DFT (r2SCAN) run on Y5AgZn4 in P4/mmm finished: elastic modulus c11 = 101 GPa, elastic modulus c12 = 50.0 GPa, elastic modulus c13 = 50.0 GPa, elastic modulus c33 = 99.0 GPa, elastic modulus c44 = 44.4 GPa, elastic modulus c66 = 45.6 GPa
DFT (r2SCAN) run on La3PdAg3 in Imm2, orthorhombic finished: elastic modulus c44 = 6.7 GPa, elastic modulus c55 = 5.9 GPa, elastic modulus c66 = 23.2 GPa
DFT (r2SCAN) run on CaPtZn in Pnma, orthorhombic finished: elastic modulus c44 = 46.9 GPa, elastic modulus c55 = 30.7 GPa, elastic modulus c66 = 29.3 GPa
DFT (r2SCAN) run on V5W3 in Cmmm, orthorhombic finished: elastic modulus c44 = 39.6 GPa, elastic modulus c55 = 60.2 GPa, elastic modulus c66 = 92.1 GPa
DFT (r2SCAN) run on lithium hexahydroxostannate (Li2Sn(OH)6) in P21/c, monoclinic finished: elastic modulus c44 = 28.7 GPa, elastic modulus c55 = 34.1 GPa, elastic modulus c66 = 19.3 GPa, elastic modulus c15 = -1.3 GPa, elastic modulus c25 = -0.6 GPa, elastic modulus c35 = -3.1 GPa
DFT (r2SCAN) run on CaMg3Si4O12 in C2, monoclinic finished: elastic modulus c46 = 10.8 GPa
DFT (r2SCAN) run on Y2AlSi in Amm2 finished: elastic modulus c11 = 165 GPa, elastic modulus c12 = 52.4 GPa, elastic modulus c13 = 29.0 GPa, elastic modulus c22 = 123 GPa, elastic modulus c23 = 46.2 GPa, elastic modulus c33 = 168 GPa
DFT (r2SCAN) run on Rh3Ir4 in I4/mmm, tetragonal finished: elastic modulus c11 = 645 GPa, elastic modulus c12 = 142 GPa, elastic modulus c13 = 225 GPa, elastic modulus c33 = 541 GPa, elastic modulus c44 = 237 GPa, elastic modulus c66 = 165 GPa
r²SCAN+U run on Ni3(SeO3)3·H2O in P-1, triclinic finished: elastic modulus c24 = -8.0 GPa, elastic modulus c25 = -0.8 GPa, elastic modulus c26 = -2.3 GPa, elastic modulus c34 = -10.0 GPa, elastic modulus c35 = -5.1 GPa, elastic modulus c36 = -2.1 GPa
r²SCAN+rVV10 run on Ga4TeSe3 in P63mc, hexagonal finished: elastic modulus c11 = 96.7 GPa, elastic modulus c12 = 25.4 GPa, elastic modulus c13 = 10.1 GPa, elastic modulus c33 = 32.6 GPa, elastic modulus c44 = 9.4 GPa
DFT (r2SCAN) run on Mg3Rh in P63cm, hexagonal finished: elastic modulus c11 = 114 GPa, elastic modulus c12 = 58.9 GPa, elastic modulus c13 = 42.2 GPa, elastic modulus c33 = 124 GPa, elastic modulus c44 = 25.4 GPa
r²SCAN+rVV10 run on C18H15FO in Pc finished: elastic modulus c44 = 7.0 GPa, elastic modulus c55 = 7.1 GPa, elastic modulus c66 = 7.1 GPa, elastic modulus c15 = -2.4 GPa, elastic modulus c25 = -1.3 GPa, elastic modulus c35 = -4.9 GPa
DFT (r2SCAN) run on La3Y2TaN6 in C2/m, monoclinic finished: elastic modulus c44 = 104 GPa, elastic modulus c55 = 108 GPa, elastic modulus c66 = 101 GPa, elastic modulus c15 = -4.3 GPa, elastic modulus c25 = 3.0 GPa, elastic modulus c35 = 0.9 GPa
r²SCAN+rVV10 run on C6H12FeN8O8 in P-1, triclinic finished: elastic modulus c44 = 8.1 GPa, elastic modulus c55 = 9.6 GPa, elastic modulus c66 = 12.6 GPa, elastic modulus c14 = 2.5 GPa, elastic modulus c15 = 6.8 GPa, elastic modulus c16 = -2.5 GPa
r²SCAN+rVV10 run on C9H10ClNO in P-1, triclinic finished: elastic modulus c11 = 19.0 GPa, elastic modulus c12 = 8.0 GPa, elastic modulus c13 = 6.8 GPa, elastic modulus c22 = 15.7 GPa, elastic modulus c23 = 5.3 GPa, elastic modulus c33 = 32.8 GPa
r²SCAN+U run on Cr(PO4)F in C2/c, monoclinic finished: elastic modulus c44 = 19.0 GPa, elastic modulus c55 = 81.7 GPa, elastic modulus c66 = 49.4 GPa, elastic modulus c15 = 17.4 GPa, elastic modulus c25 = 15.7 GPa, elastic modulus c35 = -11.3 GPa
r²SCAN+rVV10 run on C10H9AgF3N3O3S in P-1, triclinic finished: elastic modulus c45 = 0.8 GPa, elastic modulus c46 = 1.1 GPa, elastic modulus c56 = 1.8 GPa
r²SCAN+rVV10 run on Y5SnS5 in C2/m, monoclinic finished: elastic modulus c11 = 127 GPa, elastic modulus c12 = 20.4 GPa, elastic modulus c13 = 41.9 GPa, elastic modulus c22 = 182 GPa, elastic modulus c23 = 23.2 GPa, elastic modulus c33 = 149 GPa
DFT (r2SCAN) run on CaGe in Cmcm, orthorhombic finished: elastic modulus c11 = 105 GPa, elastic modulus c12 = 30.4 GPa, elastic modulus c13 = 22.6 GPa, elastic modulus c22 = 90.7 GPa, elastic modulus c23 = 14.6 GPa, elastic modulus c33 = 128 GPa
DFT (r2SCAN) run on Ag5CuF8 in I-4, tetragonal finished: elastic modulus c11 = 108 GPa, elastic modulus c12 = 63.8 GPa, elastic modulus c13 = 50.8 GPa, elastic modulus c33 = 69.0 GPa, elastic modulus c44 = 6.1 GPa, elastic modulus c66 = 29.9 GPa
DFT (r2SCAN) run on TaPtCu4 in F-43m, cubic finished: elastic modulus c11 = 349 GPa, elastic modulus c12 = 155 GPa, elastic modulus c44 = 100 GPa
DFT (r2SCAN) run on Sr2IrPdIn4 in Amm2, orthorhombic finished: elastic modulus c44 = 26.7 GPa, elastic modulus c55 = 28.2 GPa, elastic modulus c66 = 53.1 GPa
DFT (r2SCAN) run on Ti4RuPd in P4/mmm, tetragonal finished: elastic modulus c11 = 292 GPa, elastic modulus c12 = 97.7 GPa, elastic modulus c13 = 119 GPa, elastic modulus c33 = 221 GPa, elastic modulus c44 = 87.8 GPa, elastic modulus c66 = 75.6 GPa
DFT (r2SCAN) run on Nb6PdSn in Cmmm, orthorhombic finished: elastic modulus c44 = 51.5 GPa, elastic modulus c55 = 89.9 GPa, elastic modulus c66 = 85.2 GPa